Relaxed structures from a DFT study of an ordered monolayer of the sulfonic acid C6H6O3S (R-SO3H → RSO3* + ½ H2, R = phenyl) on bare Ir(111)

They can include metastable forms, forms that only their symmetry keeps from distorting, and reference structures, such as a clean host or a free molecule. Many lattices were held, and may come from another functional. Learned potentials proposed many of the starting structures, and made any amorphous part.

A slab (12 C, 10 H, 24 Ir, 6 O and 2 S atoms), relaxed in rev-vdW-DF2 with the first 12 atoms held:
54
Lattice="-8.1328 0 0 0 -4.6954 0 0 0 30" pbc="T T F"
Ir -5.422 -3.13 1
Ir -2.711 -3.13 1
Ir 0 -3.13 1
Ir -6.777 -0.783 1
Ir -4.066 -0.783 1
Ir -1.355 -0.783 1
Ir -6.777 -3.913 3.213
Ir -4.066 -3.913 3.213
Ir -1.355 -3.913 3.213
Ir -5.422 -1.565 3.213
Ir -2.711 -1.565 3.213
Ir 0 -1.565 3.213
Ir -6.777 -2.355 5.446
Ir -4.066 -2.355 5.447
Ir -1.355 -2.356 5.413
Ir -5.422 -0.008 5.412
Ir -2.71 -0.008 5.447
Ir -0.001 -0.008 5.447
Ir -8.118 -3.14 7.618
Ir -5.421 -3.116 7.619
Ir -2.725 -3.139 7.619
Ir -6.791 -0.792 7.617
Ir -4.052 -0.791 7.619
Ir -1.356 -0.769 7.62
O -6.666 -0.721 9.849
O -5.423 -3.271 9.861
O -2.59 -3.07 9.854
O -0.113 -3.069 9.857
O -1.356 -0.925 9.86
O -4.189 -0.72 9.86
S -1.349 -2.354 10.253
S -5.431 -0.006 10.253
C -1.353 -2.357 12.016
C -5.442 -0.01 12.015
H -0.041 -4.062 12.143
H -4.117 -3.007 12.129
H -6.759 -1.712 12.126
H -2.678 -0.658 12.114
C -4.683 -3.75 12.695
C -0.615 -3.321 12.703
C -2.119 -1.401 12.687
C -6.189 -0.974 12.694
C -4.687 -3.761 14.089
C -0.636 -3.314 14.098
C -2.131 -1.411 14.081
C -6.183 -0.968 14.089
H -0.063 -4.066 14.643
H -4.108 -3.012 14.63
H -6.764 -1.719 14.627
H -2.717 -0.662 14.614
C -1.389 -2.361 14.786
C -5.437 -0.016 14.786
H -1.4 -2.36 15.88
H -5.439 -0.015 15.88

A slab (12 C, 10 H, 24 Ir, 6 O and 2 S atoms), relaxed in rev-vdW-DF2 with the first 12 atoms held:
54
Lattice="-1.3555 7.0432 0 -5.4218 0 0 0 0 30" pbc="T T F"
Ir -5.422 1.565 1
Ir -2.711 1.565 1
Ir -4.066 3.913 1
Ir -1.355 3.913 1
Ir -5.422 6.261 1
Ir -2.711 6.261 1
Ir -4.066 0.782 3.213
Ir -1.355 0.782 3.213
Ir -5.422 3.13 3.213
Ir -2.711 3.13 3.213
Ir -4.066 5.478 3.213
Ir -1.355 5.478 3.213
Ir -4.065 2.348 5.442
Ir -1.354 2.353 5.437
Ir -5.422 4.695 5.418
Ir -2.71 4.698 5.444
Ir -6.772 7.042 5.434
Ir -4.069 7.042 5.435
Ir -5.412 1.563 7.618
Ir -2.717 1.567 7.615
Ir -4.057 3.907 7.608
Ir -1.369 3.914 7.62
Ir -5.423 6.267 7.619
Ir -2.712 6.254 7.623
O -2.598 1.533 9.809
O -4.17 3.945 9.79
O -5.523 1.491 9.884
O -1.241 3.986 9.885
O -5.404 6.095 9.899
O -2.728 6.425 9.907
S -1.368 0.823 10.261
S -5.39 4.654 10.253
H -3.487 0.136 11.981
C -1.481 0.91 12.019
H -3.303 3.685 11.954
C -5.269 4.571 12.012
H -4.932 1.721 12.278
H -1.804 5.436 12.295
C -2.671 0.485 12.614
C -4.105 4.063 12.595
C -0.416 1.385 12.779
C -6.334 5.04 12.784
C -2.779 0.526 14.002
C -4.015 4.029 13.987
C -0.545 1.426 14.168
C -6.224 5.002 14.174
H -3.696 0.185 14.475
H -3.121 3.609 14.453
C -1.719 0.992 14.781
H -5.146 1.806 14.773
C -5.067 4.5 14.775
H -1.622 5.386 14.786
H -1.812 1.021 15.871
H -4.99 4.472 15.866

A slab (12 C, 10 H, 24 Ir, 6 O and 2 S atoms), relaxed in rev-vdW-DF2 with the first 12 atoms held:
54
Lattice="-8.1328 0 0 0 -4.6954 0 0 0 30" pbc="T T F"
Ir -5.422 -3.13 1
Ir -2.711 -3.13 1
Ir 0 -3.13 1
Ir -6.777 -0.783 1
Ir -4.066 -0.783 1
Ir -1.355 -0.783 1
Ir -6.777 -3.913 3.213
Ir -4.066 -3.913 3.213
Ir -1.355 -3.913 3.213
Ir -5.422 -1.565 3.213
Ir -2.711 -1.565 3.213
Ir 0 -1.565 3.213
Ir -6.777 -2.351 5.435
Ir -4.069 -2.357 5.435
Ir -1.352 -2.357 5.436
Ir -5.419 -0.009 5.435
Ir -2.71 -0.004 5.435
Ir -0.003 -0.01 5.436
Ir -5.416 -3.128 7.616
Ir -2.71 -3.138 7.617
Ir -0.006 -3.128 7.618
Ir -6.779 -0.791 7.617
Ir -4.072 -0.78 7.615
Ir -1.349 -0.781 7.619
O -3.955 -0.856 9.848
O -8.012 -3.203 9.856
O -5.534 -3.203 9.856
O -2.711 -3 9.866
O -1.478 -0.856 9.861
O -6.779 -0.652 9.864
S -6.771 -3.917 10.254
S -2.721 -1.569 10.254
C -6.776 -3.907 12.017
C -2.733 -1.555 12.017
H -4.049 -4.547 12.111
H -1.41 -3.255 12.15
H -5.463 -2.202 12.132
H -8.095 -0.915 12.129
C -6.04 -2.936 12.697
C -1.977 -2.505 12.707
C -3.482 -0.586 12.685
C -7.542 -0.163 12.695
C -6.066 -2.928 14.092
C -1.987 -2.484 14.101
C -3.483 -0.582 14.08
C -7.56 -0.136 14.089
H -4.066 -4.524 14.61
H -1.41 -3.23 14.649
H -5.494 -2.173 14.632
H -0.015 -0.88 14.628
C -6.824 -3.871 14.788
C -2.739 -1.528 14.787
H -6.841 -3.859 15.881
H -2.747 -1.523 15.881

A slab (12 C, 10 H, 28 Ir, 6 O and 2 S atoms), relaxed in rev-vdW-DF2 with the first 14 atoms held:
58
Lattice="-9.4882 -2.3477 0 0 -4.6954 0 0 0 30" pbc="T T F"
Ir -6.777 -5.478 1
Ir -4.066 -5.478 1
Ir -8.133 -3.13 1
Ir -5.422 -3.13 1
Ir -2.711 -3.13 1
Ir 0 -3.13 1
Ir -1.355 -0.783 1
Ir -8.133 -6.261 3.213
Ir -6.777 -3.913 3.213
Ir -4.066 -3.913 3.213
Ir -1.355 -3.913 3.213
Ir -5.422 -1.565 3.213
Ir -2.711 -1.565 3.213
Ir 0 -1.565 3.213
Ir -9.479 -7.039 5.422
Ir -8.13 -4.694 5.42
Ir -2.721 -4.691 5.423
Ir -1.356 -2.353 5.422
Ir -4.069 -2.346 5.421
Ir -5.424 -4.693 5.458
Ir -6.774 -2.346 5.459
Ir -6.771 -5.481 7.637
Ir -4.051 -5.466 7.628
Ir -8.149 -3.119 7.628
Ir -5.431 -3.132 7.637
Ir -2.683 -3.141 7.623
Ir -0.03 -3.139 7.621
Ir -1.356 -0.781 7.566
O -3.994 -5.613 9.879
O -9.437 -5.417 9.862
O -6.95 -5.398 9.888
O -8.207 -3.267 9.878
O -2.764 -3.067 9.863
O -5.25 -3.048 9.887
S -8.205 -4.699 10.275
S -3.996 -2.349 10.275
C -8.236 -4.694 12.037
C -3.962 -2.346 12.038
H -2.553 -3.972 12.139
H -0.151 -3.977 12.146
H -6.826 -3.061 12.148
H -5.38 -5.415 12.157
C -9.04 -5.612 12.715
C -7.433 -3.771 12.715
C -3.151 -3.26 12.712
C -4.765 -1.426 12.72
C -9.041 -5.595 14.111
C -7.447 -3.77 14.108
C -3.138 -3.241 14.107
C -4.741 -1.423 14.113
H -2.522 -3.96 14.65
H -6.835 -3.045 14.648
H -5.354 -5.397 14.657
H -0.162 -3.969 14.657
C -8.252 -4.676 14.806
C -3.926 -2.324 14.806
H -8.261 -4.668 15.899
H -3.908 -2.313 15.899

A slab (12 C, 10 H, 28 Ir, 6 O and 2 S atoms), relaxed in rev-vdW-DF2 with the first 14 atoms held:
58
Lattice="-5.4218 -4.6954 0 1.3555 -7.0432 0 0 0 30" pbc="T T F"
Ir -4.066 -10.174 1
Ir -2.711 -7.826 1
Ir 0 -7.826 1
Ir -4.066 -5.478 1
Ir -1.355 -5.478 1
Ir -2.711 -3.13 1
Ir 0 -3.13 1
Ir -4.066 -8.608 3.213
Ir -1.355 -8.608 3.213
Ir -2.711 -6.261 3.213
Ir 0 -6.261 3.213
Ir -4.066 -3.913 3.213
Ir -1.355 -3.913 3.213
Ir 0 -1.565 3.213
Ir -2.707 -9.397 5.428
Ir -4.059 -7.054 5.432
Ir -1.353 -7.059 5.437
Ir 1.347 -7.039 5.437
Ir -2.71 -4.69 5.412
Ir 0.012 -4.694 5.439
Ir -1.355 -2.355 5.443
Ir -4.085 -10.191 7.64
Ir -2.697 -7.802 7.628
Ir -4.041 -5.474 7.59
Ir -1.367 -5.484 7.589
Ir -2.707 -3.17 7.639
Ir -0.001 -3.125 7.622
Ir 0.01 -7.812 7.657
O -0.054 -3.057 9.73
O -2.669 -7.967 9.78
O -4.001 -10.062 9.866
O 0.092 -7.943 9.911
O -2.902 -3.139 9.915
S -2.742 -9.373 10.27
S -0.185 -1.762 10.476
O -4.351 -5.746 10.662
H -0.619 -4.441 11.466
H -2.838 -7.028 11.917
C -2.817 -9.189 12.025
C -0.693 -2.364 12.07
C -0.753 -3.744 12.297
H -4.154 -4.277 12.354
C -2.887 -7.901 12.57
C -2.882 -10.336 12.82
H 0.486 -7.417 12.895
C -0.889 -1.446 13.104
C -0.966 -4.201 13.597
H -1 -5.277 13.788
C -3.059 -7.773 13.948
C -3.061 -10.182 14.194
H -3.136 -6.775 14.388
C -1.104 -1.92 14.398
C -1.126 -3.295 14.647
C -3.158 -8.907 14.756
H -4.474 -4.027 14.831
H -1.266 -1.211 15.214
H -1.283 -3.659 15.666
H -3.309 -8.796 15.833

A slab (12 C, 10 H, 28 Ir, 6 O and 2 S atoms), relaxed in rev-vdW-DF2 with the first 14 atoms held:
58
Lattice="-9.4882 -2.3477 0 0 -4.6954 0 0 0 30" pbc="T T F"
Ir -6.777 -5.478 1
Ir -4.066 -5.478 1
Ir -8.133 -3.13 1
Ir -5.422 -3.13 1
Ir -2.711 -3.13 1
Ir 0 -3.13 1
Ir -1.355 -0.783 1
Ir -8.133 -6.261 3.213
Ir -6.777 -3.913 3.213
Ir -4.066 -3.913 3.213
Ir -1.355 -3.913 3.213
Ir -5.422 -1.565 3.213
Ir -2.711 -1.565 3.213
Ir 0 -1.565 3.213
Ir -8.138 -4.693 5.415
Ir -5.416 -4.693 5.415
Ir -2.704 -4.696 5.448
Ir -0.003 -4.691 5.44
Ir -6.777 -2.354 5.42
Ir -4.063 -2.344 5.441
Ir -1.362 -2.349 5.448
Ir -9.472 -5.482 7.628
Ir -6.777 -5.484 7.566
Ir -4.083 -5.482 7.627
Ir -8.107 -3.123 7.62
Ir -5.45 -3.122 7.622
Ir -2.708 -3.128 7.635
Ir -1.359 -0.779 7.634
O -9.415 -5.342 9.878
O -4.138 -5.343 9.878
O -8.183 -3.194 9.864
O -5.371 -3.195 9.862
O -2.884 -3.211 9.89
O -1.181 -0.863 9.886
S -9.416 -3.91 10.274
S -4.138 -3.911 10.275
C -9.388 -3.915 12.037
C -4.174 -3.915 12.038
H -1.319 -3.192 12.146
H -7.979 -2.288 12.147
H -5.584 -2.289 12.138
H -2.755 -0.845 12.157
C -3.369 -4.832 12.72
C -8.581 -3 12.716
C -4.984 -2.999 12.711
C -0.708 -2.486 12.714
C -3.39 -4.832 14.114
C -8.579 -3.019 14.111
C -4.993 -3.015 14.106
C -0.694 -2.488 14.107
H -1.312 -3.209 14.646
H -5.61 -2.296 14.649
H -7.966 -2.3 14.658
H -2.777 -0.858 14.657
C -9.372 -3.934 14.805
C -4.204 -3.929 14.806
H -9.363 -3.944 15.898
H -4.218 -3.936 15.899

A slab (12 C, 10 H, 32 Ir, 6 O and 2 S atoms), relaxed in rev-vdW-DF2 with the first 16 atoms held:
62
Lattice="-8.1328 4.6954 0 -2.7109 -4.6954 0 0 0 30" pbc="T T F"
Ir -2.711 -3.13 1
Ir -6.777 -0.783 1
Ir -4.066 -0.783 1
Ir -1.355 -0.783 1
Ir -8.133 1.565 1
Ir -5.422 1.565 1
Ir -2.711 1.565 1
Ir -6.777 3.913 1
Ir -5.422 -1.565 3.213
Ir -2.711 -1.565 3.213
Ir -9.488 0.783 3.213
Ir -6.777 0.783 3.213
Ir -4.066 0.783 3.213
Ir -1.355 0.782 3.213
Ir -8.133 3.13 3.213
Ir -5.422 3.13 3.213
Ir -4.064 -2.349 5.427
Ir -10.834 0.002 5.431
Ir -8.138 0.002 5.432
Ir -5.413 0.002 5.431
Ir -2.715 0.004 5.432
Ir -9.485 2.339 5.431
Ir -6.775 2.346 5.426
Ir -4.063 2.338 5.432
Ir -2.698 -3.138 7.628
Ir -9.488 -0.769 7.634
Ir -6.777 -0.783 7.575
Ir -4.065 -0.766 7.629
Ir -1.354 -0.783 7.575
Ir -8.146 1.556 7.63
Ir -5.408 1.559 7.627
Ir -2.721 1.558 7.635
O -5.293 -3.048 9.892
O -2.816 -3.049 9.894
O -4.056 -0.898 9.877
O -8.018 1.615 9.88
O -5.534 1.624 9.889
O -6.782 3.765 9.889
S -4.053 -2.325 10.287
S -6.781 2.33 10.285
C -6.783 2.331 12.05
C -4.055 -2.314 12.051
H -7.393 -1.848 12.14
H -4.533 -0.211 12.174
H -0.845 0.277 12.15
H -8.873 1.798 12.182
C -3.786 -3.513 12.719
C -4.341 -1.129 12.735
C -7.966 2.051 12.738
C -5.591 2.642 12.713
C -3.808 -3.52 14.113
C -4.359 -1.155 14.131
C -7.948 2.088 14.134
C -5.591 2.673 14.107
H -7.378 -1.783 14.639
H -0.888 0.246 14.649
H -4.577 -0.235 14.681
H -8.864 1.867 14.688
C -4.095 -2.344 14.817
C -6.767 2.398 14.815
H -4.109 -2.356 15.91
H -6.76 2.422 15.908

A slab (12 C, 10 H, 32 Ir, 6 O and 2 S atoms), relaxed in rev-vdW-DF2 with the first 16 atoms held:
62
Lattice="-6.7773 -2.3477 0 1.3555 -7.0432 0 0 0 30" pbc="T T F"
Ir -5.422 -7.826 1
Ir -2.711 -7.826 1
Ir -4.066 -5.478 1
Ir -1.355 -5.478 1
Ir -5.422 -3.13 1
Ir -2.711 -3.13 1
Ir 0 -3.13 1
Ir -1.355 -0.783 1
Ir -4.066 -8.608 3.213
Ir -5.422 -6.261 3.213
Ir -2.711 -6.261 3.213
Ir 0 -6.261 3.213
Ir -4.066 -3.913 3.213
Ir -1.355 -3.913 3.213
Ir -2.711 -1.565 3.213
Ir 0 -1.565 3.213
Ir -4.074 -7.038 5.424
Ir -1.364 -7.046 5.426
Ir 1.342 -7.035 5.426
Ir -5.43 -4.698 5.426
Ir -2.723 -4.688 5.426
Ir -0.001 -4.686 5.425
Ir -4.068 -2.339 5.427
Ir -1.364 -2.342 5.422
Ir -5.438 -7.84 7.635
Ir -2.704 -7.83 7.627
Ir -4.064 -5.457 7.633
Ir -1.356 -5.479 7.577
Ir -5.423 -3.13 7.577
Ir -2.729 -3.142 7.635
Ir 0.007 -3.134 7.623
Ir -1.355 -0.761 7.636
O -5.315 -7.761 9.88
O -2.844 -7.748 9.894
O -4.068 -5.599 9.886
O -2.595 -3.071 9.876
O -0.123 -3.064 9.878
O -1.349 -0.913 9.902
S -4.085 -7.029 10.286
S -1.358 -2.348 10.285
C -4.1 -7.042 12.05
C -1.357 -2.381 12.049
H -4.796 -9.09 12.114
H -0.295 -4.264 12.112
H -1.06 -7.548 12.207
H -3.423 -4.997 12.207
C -4.482 -8.221 12.699
C -0.766 -3.47 12.697
C -3.704 -5.902 12.752
C -1.965 -1.338 12.752
C -4.466 -8.251 14.093
C -3.691 -5.95 14.148
C -0.781 -3.504 14.092
C -1.974 -1.391 14.147
H -0.312 -4.342 14.612
H -6.121 -2.12 14.614
H -1.094 -7.629 14.711
H -3.387 -5.066 14.712
C -4.071 -7.119 14.815
C -1.384 -2.469 14.814
H -4.06 -7.149 15.908
H -1.389 -2.5 15.907

A slab (12 C, 10 H, 32 Ir, 6 O and 2 S atoms), relaxed in rev-vdW-DF2 with the first 16 atoms held:
62
Lattice="-2.7109 9.3909 0 -5.4218 0 0 0 0 30" pbc="T T F"
Ir -5.422 1.565 1
Ir -2.711 1.565 1
Ir -4.066 3.913 1
Ir -1.356 3.913 1
Ir -5.422 6.261 1
Ir -2.711 6.261 1
Ir -6.777 8.608 1
Ir -4.066 8.608 1
Ir -4.066 0.782 3.213
Ir -1.355 0.782 3.213
Ir -5.422 3.13 3.213
Ir -2.711 3.13 3.213
Ir -6.777 5.478 3.213
Ir -4.066 5.478 3.213
Ir -5.422 7.826 3.213
Ir -2.711 7.826 3.213
Ir -4.06 2.349 5.434
Ir -1.364 2.348 5.432
Ir -5.423 4.684 5.429
Ir -2.711 4.691 5.424
Ir -6.785 7.043 5.427
Ir -4.06 7.043 5.429
Ir -5.423 9.387 5.421
Ir -2.713 9.381 5.433
Ir -5.423 1.569 7.583
Ir -2.71 1.578 7.64
Ir -4.087 3.905 7.641
Ir -1.332 3.905 7.639
Ir -5.423 6.259 7.572
Ir -2.711 6.274 7.632
Ir -6.788 8.601 7.628
Ir -4.056 8.602 7.633
O -2.698 6.161 9.845
O -2.709 1.387 9.926
O -3.953 4.03 9.908
O -1.463 4.012 9.917
O -6.678 8.64 9.867
O -4.194 8.629 9.875
S -2.702 4.736 10.29
S -5.437 9.338 10.289
H -4.523 6.04 12.037
C -2.715 4.846 12.05
C -5.435 9.27 12.052
H -0.934 1.086 12.172
H -7.211 8.043 12.15
H -6.32 3.71 12.283
C -1.7 0.543 12.733
C -3.751 5.571 12.652
C -6.43 8.551 12.721
C -1.699 4.247 12.796
C -3.766 5.684 14.042
C -1.681 0.491 14.126
C -6.394 8.51 14.117
C -1.731 4.369 14.187
H -4.566 6.25 14.524
H -0.886 1.002 14.673
H -7.165 7.954 14.655
H -6.362 3.912 14.786
C -2.76 5.082 14.807
C -5.382 9.175 14.816
H -2.779 5.174 15.896
H -5.362 9.141 15.908
